DFT results

At the PBEsol on rescaled r2SCAN geometries level, a Fᵢ center in RuO₂ [P4₂/mnm, #136] (under 1 bar each of HF and H2, if no compound forms) (remark: not checked against measurements; run without spin, though r2SCAN would give the crystal moments) shows a log10 of the equilibrium concentration of dissolved F in atoms per host atom at 100 °C of -64.8, a log10 of the equilibrium concentration of dissolved F in atoms per host atom at 400 °C of -37.8 and a log10 of the equilibrium concentration of dissolved F in atoms per host atom at 800 °C of -25.1.

At the PBEsol on rescaled r2SCAN geometries level, a Fᵢ center in NbB₂ [P6/mmm, #191] (under 1 bar each of HF and H2, if no compound forms) (remark: not checked against measurements; the real crystal is probably full of vacancies, unlike this ideal one) shows a log10 of the equilibrium concentration of dissolved F in atoms per host atom at 100 °C of -90.1, a log10 of the equilibrium concentration of dissolved F in atoms per host atom at 400 °C of -52.1 and a log10 of the equilibrium concentration of dissolved F in atoms per host atom at 800 °C of -34.4.